Simulation summary

rhombohedral NaBiO₃(0001) with a cubic Pd(111) overlayer by r2SCAN+rVV10 → smallest cross-interface atomic separation 2.03 Å, interface dipole 1.36 eV
cubic Si(111) with a tetragonal Na₄OI₂(001) overlayer by r2SCAN+rVV10 → smallest cross-interface atomic separation 2.76 Å
rhombohedral Cs₂O(0001) with an orthorhombic ZrSi(001) overlayer by r2SCAN+rVV10 → smallest cross-interface atomic separation 3.60 Å, interface dipole 1.92 eV
orthorhombic SrBi₂Ta₂O₉(100) with a cubic Co₃O₄(100) overlayer by r2SCAN+rVV10 → smallest cross-interface atomic separation 1.79 Å, interface dipole -0.349 eV
P63/mmc Hf(10-11) on I-42d CdSnAs2(110) by r2SCAN+rVV10 → smallest cross-interface atomic separation 2.55 Å, interface dipole -0.335 eV
rhombohedral Ba₂BiSbO₆(011̄2) with a cubic ZnFe₂O₄(100) overlayer, coincidence cell 2 by r2SCAN+rVV10 → smallest cross-interface atomic separation 1.89 Å
tetragonal AlGaAs₂(100) [zincblende (110)] with a hexagonal Pd₂Si(101̄0) overlayer by r2SCAN+rVV10 → smallest cross-interface atomic separation 2.39 Å, interface dipole -0.0616 eV
F-43m CdS(110) on I-43d Sc4C3(110) by r2SCAN+rVV10 → smallest cross-interface atomic separation 2.28 Å
R-3m Bi(0001) on Pm-3m KZnF3(110) by r2SCAN+rVV10 → smallest cross-interface atomic separation 3.12 Å, interface dipole 0.0304 eV
Cm ScAl3N4(010) [wurtzite (11-20)] on P3221 SiO2(10-10) by r2SCAN+rVV10 → smallest cross-interface atomic separation 1.69 Å
Fm-3m TiN(100) on F-43m InP(100) by r2SCAN+rVV10 → smallest cross-interface atomic separation 2.33 Å, interface dipole -1.13 eV
rhombohedral GeTe(112̄0) with an orthorhombic Pd₇Se₄(010) overlayer by r2SCAN+rVV10 → smallest cross-interface atomic separation 2.43 Å, interface dipole 0.0819 eV
Fm-3m Pt(100) on R-3m NaTmS2(10-14) by r2SCAN+rVV10 → smallest cross-interface atomic separation 2.34 Å, interface dipole 1.90 eV
hexagonal CdS(101̄0) with a hexagonal TaB₂(0001) overlayer by r2SCAN+rVV10 → smallest cross-interface atomic separation 2.46 Å, interface dipole -0.0855 eV
Cmc21 MoP2(010) on R-3m BaTiF6(11-20) by r2SCAN+rVV10 → smallest cross-interface atomic separation 2.86 Å, interface dipole 0.00274 eV
P-421c Pd4Se(110) on C2/m Al2O3(100) by r2SCAN+rVV10 → smallest cross-interface atomic separation 2.18 Å, interface dipole 0.718 eV
rhombohedral Cr₂O₃(101̄1) with an orthorhombic ScSi(010) overlayer by r2SCAN+rVV10 → smallest cross-interface atomic separation 1.92 Å, interface dipole -2.04 eV
SiO₂(100) [P4₁2₁2] with a cubic SnF₃(110) overlayer by r2SCAN+rVV10 → smallest cross-interface atomic separation 1.58 Å
Cmcm NiB(110) on I41/a BaWO4(001) by r2SCAN+rVV10 → smallest cross-interface atomic separation 1.99 Å, interface dipole 1.14 eV
rhombohedral Ba₃W₂O₉(011̄2) with an orthorhombic Ni₂Si(001) overlayer by r2SCAN+rVV10 → smallest cross-interface atomic separation 1.76 Å, interface dipole 1.49 eV
orthorhombic PtF₄(010) with a cubic BaSe(100) overlayer by r2SCAN+rVV10 → smallest cross-interface atomic separation 2.52 Å
hexagonal CdS(0001)A with a SiO₂(100) [P4₃2₁2] overlayer by r2SCAN+rVV10 → smallest cross-interface atomic separation 2.08 Å
cubic C(111) with a rhombohedral Sb₂Te₂Se(0001) overlayer by r2SCAN+rVV10 → smallest cross-interface atomic separation 2.41 Å
SiC(110) [F4̄3m] with a tetragonal CuAl₂(110) overlayer by r2SCAN+rVV10 → smallest cross-interface atomic separation 1.97 Å, interface dipole -0.502 eV
Im-3m V(111) on P-421m BaSe3(100) by r2SCAN+rVV10 → smallest cross-interface atomic separation 2.47 Å, interface dipole -0.672 eV
Pm-3m PrMg(100) on Pmn21 Cu3PSe4(010) by r2SCAN+rVV10 → smallest cross-interface atomic separation 2.63 Å, interface dipole -2.12 eV
cubic MgSc₂S₄(110) with a cubic Au(111) overlayer by r2SCAN+rVV10 → smallest cross-interface atomic separation 2.40 Å, interface dipole 0.345 eV
P4/mbm YB4(110) on Cmcm Ta3N5(001) by r2SCAN+rVV10 → smallest cross-interface atomic separation 1.51 Å, interface dipole -0.416 eV
cubic Na₂Se(111) with a tetragonal ZrAl₃(001) overlayer by r2SCAN+rVV10 → smallest cross-interface atomic separation 2.85 Å, interface dipole 2.10 eV
Cmcm YSi(010) on P42/n Ag4SiO4(101) by r2SCAN+rVV10 → smallest cross-interface atomic separation 2.11 Å, interface dipole -2.33 eV
monoclinic Gd₃BiO₃(001) with an orthorhombic IrGe(001) overlayer by r2SCAN+rVV10 → smallest cross-interface atomic separation 2.76 Å, interface dipole 2.28 eV
monoclinic Y₂MoO₆(100) with an orthorhombic MoP₂(021) overlayer by r2SCAN+rVV10 → smallest cross-interface atomic separation 1.61 Å, interface dipole 0.720 eV